Simulation summary

Task: estimate the PBE result for the neutral V$_\text{Ge}$ defect in rhombohedral Mg$_{2}$GeSiO$_{6}$ in R3 (simulation box of 40 atoms).
Answer: total spin moment m$_{s}$ of the cell 4 μ_B and highest spin magnetic moment among all atomic sites 0.473 μ_B

Task: estimate the PBEsol result for the Co$_\text{Pd}$ defect in tetragonal palladium tetrafluoride in I4$_{1}$md (1 out of 6).
Answer: total spin moment m$_{s}$ of the cell 1 μ_B and highest spin magnetic moment among all atomic sites 0.619 μ_B

Task: estimate the rSCAN result for the Mg$_\text{Ga}$ defect in gallium phosphide (25% Mg-doped) (remark: doubtful).
Answer: total spin moment m$_{s}$ of the cell 0.312 μ_B and highest spin magnetic moment among all atomic sites 0.038 μ_B

Task: estimate the HSE06 result for Au substituting for Cd (site 2 of 2) in Cd2MgZnTe4 in I-4 (1 in 8) (remark: doubtful).
Answer: total spin moment m$_{s}$ of the cell 1 μ_B